{"formula": "hexagonal Cr₃Zr₂Si", "sg": "#194", "case": "Ti replacing Cr (Ti_Cr), 1-in-18 replacement", "xc": "LDA", "remark": "doubtful: it includes the strain energy of another functional's geometry", "substitutional energy [eV]": 0.33}
{"formula": "majindeite (Mo₃Mg₂O₈)", "case": "Ga replacing Mo (Ga_Mo), 1-in-6 replacement", "xc": "HSE06", "remark": "doubtful: a label or description may not fit the structure that was computed", "substitutional energy [eV]": 1.35}
{"formula": "hexagonal Zn₁₅Ir", "sg": "#187", "case": "Ag replacing Zn (Ag_Zn) (site 1 of 5), 1-in-45 replacement", "xc": "PBEsol", "substitutional energy [eV]": -0.12}
{"formula": "tetragonal Rh₄TiMg₃", "sg": "#123", "case": "Au replacing Rh (Au_Rh), 1-in-16 replacement", "xc": "PET-OMat-S (machine-learned potential)", "substitutional energy [eV]": -0.08}
{"formula": "trigonal Pt₂Ti₂SSe₇", "sg": "#156", "case": "Cl replacing Se (Cl_Se) (site 6 of 7), 1-in-21 replacement", "xc": "PET-MAD-S 1.6 (machine-learned potential)", "remark": "doubtful: it includes the strain energy of another functional's geometry", "substitutional energy [eV]": -0.90}
{"formula": "cubic AlAuTi", "sg": "#216", "case": "Zr replacing Ti (Zr_Ti), 1-in-8 replacement", "xc": "SCAN+rVV10", "remark": "doubtful: it includes the strain energy of another functional's geometry", "substitutional energy [eV]": -0.25}
{"formula": "α-Ta2C", "sg": "P-3m1", "case": "Ru substituting for Ta, 1 in 18", "xc": "r2SCAN+SOC", "substitutional energy [eV]": 1.94}
{"formula": "V3Mo3B4", "sg": "C2", "case": "Nb substituting for V (6-fold site), 1 in 9", "xc": "PBEsol", "substitutional energy [eV]": 0.18}
{"formula": "Heusler Ni₂LiGe", "sg": "#225", "case": "Zn replacing Ni (Zn_Ni), 1-in-16 replacement", "xc": "r2SCAN-L", "remark": "doubtful: it includes the strain energy of another functional's geometry", "substitutional energy [eV]": 0.59}
{"formula": "Nb2MoSe2Te4", "sg": "P3m1", "case": "S substituting for Se (site 1 of 2), 1 in 8", "xc": "HSE06", "remark": "doubtful: it includes the strain energy of another functional's geometry", "substitutional energy [eV]": -0.07}
{"formula": "rhombohedral AlGaCu₂Sc₄", "sg": "#166", "case": "Si replacing Al (Si_Al), 1-in-4 replacement", "xc": "BEEF-vdW", "remark": "doubtful: it includes the strain energy of another functional's geometry", "substitutional energy [eV]": -0.68}
{"formula": "cubic ZnCuNiZr", "sg": "#216", "case": "Pt replacing Ni (Pt_Ni), 1-in-8 replacement", "xc": "r2SCAN", "substitutional energy [eV]": -1.11}
{"formula": "Mo3Te4", "sg": "R-3", "case": "Cd substituting for Mo, 1 in 12", "xc": "r2SCAN", "substitutional energy [eV]": 1.45}
{"formula": "monoclinic Mg₂Si₂PAs₃", "sg": "#5", "case": "Se replacing P (Se_P), 1-in-4 replacement", "xc": "HSE06", "remark": "doubtful: it includes the strain energy of another functional's geometry", "substitutional energy [eV]": 0.75}
{"formula": "rhombohedral SnSi₃CGe₃", "sg": "#160", "case": "In replacing Sn (In_Sn), 1-in-4 replacement", "xc": "r2SCAN+SOC", "remark": "doubtful: it includes the strain energy of another functional's geometry", "substitutional energy [eV]": -0.12}
{"formula": "orthorhombic Fe₄Sr₄O₁₁", "sg": "#65", "case": "F replacing O (F_O) (site 1 of 3), 1-in-22 replacement", "xc": "PBEsol", "remark": "not the ground state", "substitutional energy [eV]": -1.33}
{"formula": "4H-zinc monosulfide", "case": "C replacing S (C_S) (site 1 of 2), 1-in-16 replacement", "xc": "HSE06", "remark": "doubtful: it includes the strain energy of another functional's geometry", "substitutional energy [eV]": 6.94}
{"formula": "monoclinic Ga₇As₅Sb₂", "sg": "#8", "case": "Te replacing Sb (Te_Sb) (site 1 of 2), 1-in-6 replacement", "xc": "PBEsol", "remark": "doubtful", "substitutional energy [eV]": 0.13}
{"formula": "monoclinic WTi₃Ge₄Si₄", "sg": "#3", "case": "Ta replacing Ti (Ta_Ti) (next to 6 Ge, 4 Si, 2 Ti and 2 W), 1-in-6 replacement", "xc": "r2SCAN+SOC", "remark": "doubtful: it includes the strain energy of another functional's geometry", "substitutional energy [eV]": 0.74}
{"formula": "rhombohedral Ti₂Te₃", "sg": "#148", "case": "I replacing Te (I_Te), 1-in-18 replacement", "xc": "PBEsol", "substitutional energy [eV]": 0.11}
{"formula": "wurtzite-stannite CZGeS", "case": "vanadium replacing Zn, 1-in-4 replacement", "xc": "r2SCAN", "substitutional energy [eV]": 0.28}
{"formula": "orthorhombic CN", "sg": "#58", "case": "Se replacing N (Se_N), 1-in-32 replacement", "xc": "r2SCAN", "substitutional energy [eV]": 9.21}
{"formula": "orthorhombic Ti₇HfC₂N₂", "sg": "#25", "case": "F replacing N (F_N) (next to 2 Hf and 4 Ti), 1-in-6 replacement", "xc": "PBEsol", "substitutional energy [eV]": 1.04}
{"formula": "trigonal Sn₂Pd₆P", "sg": "#157", "case": "Al replacing Sn (Al_Sn), 1-in-12 replacement", "xc": "PBEsol", "substitutional energy [eV]": -0.93}
{"formula": "monoclinic In₄N₃P", "sg": "#6", "case": "As replacing N (As_N) (site 2 of 3), 1-in-12 replacement", "xc": "BEEF-vdW", "remark": "doubtful: it includes the strain energy of another functional's geometry", "substitutional energy [eV]": 0.17}
{"formula": "cubic lanthanum sesquioxide", "case": "Pb replacing La (Pb_La) (site 1 of 2), 1-in-16 replacement", "xc": "SevenNet-0 (machine-learned potential)", "substitutional energy [eV]": 6.47}
{"formula": "cubic ordered Mg₀.₇₅Hg₀.₂₅S", "sg": "#215", "case": "Na replacing Mg (Na_Mg), 1-in-12 replacement", "xc": "PET-OMAD-S (machine-learned potential)", "substitutional energy [eV]": 1.79}
{"formula": "tetragonal VNbGe₂Sb₂", "sg": "#99", "case": "Ti replacing Nb (Ti_Nb), 1-in-4 replacement", "xc": "PET-MAD-S 1.6 (machine-learned potential)", "substitutional energy [eV]": -0.26}
{"formula": "CdSe", "sg": "Fm-3m", "case": "Lu substituting for Cd, 1 in 16", "xc": "r2SCAN+SOC", "substitutional energy [eV]": -3.51}
{"formula": "hexagonal Co₁₂Mo₂WTa", "sg": "#187", "case": "Re replacing Mo (Re_Mo), 1-in-6 replacement", "xc": "r2SCAN+rVV10", "remark": "doubtful: it includes the strain energy of another functional's geometry", "substitutional energy [eV]": 0.11}
{"formula": "tetragonal iron disilicide", "case": "Nb replacing Si (Nb_Si), 1-in-16 replacement", "xc": "AM05", "remark": "doubtful: it includes the strain energy of another functional's geometry", "substitutional energy [eV]": 1.46}
{"formula": "orthorhombic Zn₄Pt₃La₂Mg", "sg": "#21", "case": "Al replacing Zn (Al_Zn) (site 1 of 3), 1-in-12 replacement", "xc": "PET-MAD-S 1.6 (machine-learned potential)", "substitutional energy [eV]": -0.61}